r2SCAN+D3(BJ) predicts that ZrTa3Si3GeTe4 (space group Cm) has an E_f of -0.5 eV atom⁻¹.
PET-OMat-S (machine-learned potential) gives ordered Sc0.375In0.375Al0.25N (space group No. 10) an average volume per atom of 11 A^3/atom.
PET-MAD-S 1.6 (machine-learned potential) predicts that TaWRu4Rh2 (space group No. 12) (remark: without LO-TO splitting) has an ω_max(Γ) of 266 cm-1.
LDA predicts that HfSn2S2Se4 (space group No. 156) has a calculated minimum vertical band gap of 0.764 eV.
PET-MAD-S 1.6 (machine-learned potential) gives ordered Ga0.4Al0.6As (space group No. 119) a frequency of the lowest Γ-point optical mode (negative values denote imaginary frequencies) of 62.84 cm-1, a Tr(κL)/3 at room temperature of 34.17 W/(m K), a lattice thermal conductivity κ⊥ (normal to c) at room temperature of 39.63 W/(m K) and a directionally averaged lattice thermal conductivity at room temperature without isotope scattering of 34.65 W/(m K).
PBEsol predicts that BaY3Pd (space group No. 221) has an average volume per atom of 34 A^3/atom.
r²SCAN predicts that Ga3B2P5 (space group No. 44) (remark: without LO-TO splitting) has an ω_max(Γ) of 692 cm-1.
r²SCAN predicts that Ba3Ti2S6 (space group No. 139) (+1% biaxial strain in the (001) plane) (remark: doubtful; without LO-TO splitting) has an ω_max(Γ) of 383 cm-1.